Simulation summary

Nb-site In in amorphous Ni60Nb40 (mean across local environments, one per site) was studied in PBEsol on r2SCAN geometries (remark: the same calculation in r2SCAN missed its lab check; a learned potential made the glass; only 2 sites gave a value; sites were chosen for an easy hop of the host's atom), where its difference in vacancy-mediated diffusion activation energy from Nb self-diffusion, taken as barrier difference less vacancy binding energy equals -0.49 eV.